First-principles data

Q: What does r²SCAN give for B at the Σ11 (113)[1-10] symmetric tilt grain boundary of fcc Cu (ground-state interstitial site, Γ = 1/0.85 atoms/nm²) (remark: this method missed its lab check)?
A: The segregation energy relative to an interstitial site in bulk Cu (negative = favorable segregation) is -1.19 eV.